Computed values

Within r2SCAN, a neutral molybdenum vacancy in MoMn2Al [No. 225] (simulation box of 32 atoms) (remark: doubtful) is found to have a density of states within about 0.4 eV of the Fermi level of 0.558 states/eV per atom, a spin polarisation near the Fermi level of 1.66 %, a net spin moment of the cell of 46.91 μB and a largest spin moment on one atom of 3.687 μB.